- Au4 Sb1 Sn1 (R3), under 2 GPa pressure: r2SCAN meta-GGA dilatation ΔV/V -2.011 %